{"formula": "TaTi3Si3Ge", "sg": "Pmm2", "xc": "DFT-PBE", "mean density of states in a window of roughly ±0.2 eV centred on E_F [states/eV per atom]": 0.600}
{"formula": "ZnTe", "sg": "F-43m", "xc": "rSCAN", "computed VBM–CBM gap [eV]": 1.75, "observed": "band gap 2.25 eV (sphalerite, at Γ)"}
{"formula": "H2MnO2", "case": "2D sheet, biaxial strain ε_∥ = +2%", "xc": "MACE-MPA-0 (machine-learned potential)", "lowest zone-center optical phonon frequency (negative if imaginary) [1/cm]": 230.6}
{"formula": "ordered Sn0.3Ge0.7", "sg": "R3m", "xc": "DFT-PBE", "lattice constant a [Å]": 4.252, "lattice parameter c [Å]": 52.93, "density [g/cm3]": 5.196, "average nearest-neighbour interatomic distance [Å]": 2.573, "min. Sn–1NN distance [Å]": 2.638, "maximum distance from Sn to its first-shell neighbors [Å]": 2.784}
{"formula": "Mg5HgSe2Te4", "sg": "P3m1", "xc": "DFT-PBE", "directionally averaged hole effective mass (harmonic mean) [m_e]": 0.246, "VRH shear modulus G [GPa]": 13.05, "Young's modulus (Voigt–Reuss–Hill average) [GPa]": 35.00, "elastic modulus C11 [GPa]": 55.72, "elastic modulus C12 [GPa]": 30.10}
{"formula": "MnFeCoPd", "sg": "P4mm", "xc": "DFT-PBEsol", "mean atomic volume [A^3/atom]": 12.1}
{"formula": "Cu2CdGeTe4", "sg": "I-4", "xc": "DFT-PBE", "computed VBM–CBM gap [eV]": 0.00}
{"formula": "Ti3Ag5", "sg": "P4/mmm", "xc": "PET-OMat-S (machine-learned potential)", "mean atomic volume [A^3/atom]": 17.4}
{"formula": "Cd3Bi2S2Cl8", "sg": "C2/m", "xc": "PBE+D3", "incompressibility [GPa]": 29}
{"formula": "ordered MgGe0.5Si0.5O3", "sg": "R3", "xc": "RPBE", "electron effective mass m* [m_e]": 0.41}
{"formula": "ordered Hf0.2Zr0.4Ti0.4N", "sg": "R-3m", "case": "ε_[0001] = -1%, uniaxial", "xc": "RPBE", "mean density of states in a window of roughly ±0.2 eV centred on E_F [states/eV per atom]": 0.350}
{"formula": "InAlO3", "sg": "R3c", "xc": "DFT-PBE", "mean atomic volume [A^3/atom]": 10.6}
{"formula": "ordered LiTa0.5Nb0.5O3", "sg": "R-3", "case": "sheared by +2.25% between the [11-20] and [1-100] axes", "xc": "DFT-PBE", "energy relative to the unstrained structure [meV per atom]": 1.839, "τ [GPa]": 2.407}
{"formula": "In5GaSb6", "sg": "C2/m", "case": "at 0.5 gigapascals", "xc": "DFT-r2SCAN", "mean atomic volume [A^3/atom]": 27.3}
{"formula": "ordered Ta0.4Nb0.6P", "sg": "C2/m", "xc": "TPSS", "remark": "doubtful: it includes the strain energy of another functional's geometry", "formation enthalpy [eV atom⁻¹]": -0.56}
{"formula": "boron nitride (BN)", "sg": "Fmm2", "xc": "GFN1-xTB (tight binding)", "remark": "doubtful", "directionally averaged hole effective mass (harmonic mean) [m_e]": 1.361}
{"formula": "LiBiO3", "sg": "R-3c", "xc": "revPBE", "remark": "doubtful: the gap is so narrow that the bands may be inverted", "electron effective mass m* [m_e]": 0.33}
{"formula": "ordered Ca0.5Sr0.5O2", "sg": "C2/m", "xc": "MACE-MPA-0+D3(BJ) (machine-learned potential)", "θ_D^el [K]": 399.0}
{"formula": "Hf2ZrSnO8", "sg": "Pmm2", "xc": "DFT-PBE", "remark": "doubtful: it includes the strain energy of another functional's geometry", "formation enthalpy [eV atom⁻¹]": -2.95}
{"formula": "TiMoSi2", "sg": "Pmm2", "xc": "WC", "mean density of states in a window of roughly ±0.2 eV centred on E_F [states/eV per atom]": 0.470, "average Fermi velocity [10⁵ m/s]": 5.118}
{"formula": "Na4PNCl2", "sg": "P3m1", "xc": "PBE+D3", "computed VBM–CBM gap [eV]": 0.00}
{"formula": "D023 HfAl3", "sg": "I4/mmm", "case": "+2% uniaxial strain along [001], other dimensions held", "xc": "DFT (LDA)", "mean density of states in a window of roughly ±0.2 eV centred on E_F [states/eV per atom]": 0.269}
{"formula": "HfSnS4", "case": "sheet, +4.5% uniaxial strain along a shortest lattice vector, other dimensions held", "xc": "DFT (LDA)", "VBM depth below vacuum [eV]": 6.79}
{"formula": "Hf2Ta3C5", "sg": "R-3m", "case": "under biaxial strain of -1% in the (0001) plane", "xc": "DFT-r2SCAN", "computed VBM–CBM gap [eV]": 0.00}